Calculated properties

With LDA, we obtain for GaHg₂In₃Se₈ (C2, monoclinic) (remark: doubtful: it includes the strain energy of another functional's geometry) an alloy formation enthalpy from the I4̄ parent compounds HgIn₂Se₄ and HgGa₂Se₄ of 3.428 meV atom⁻¹.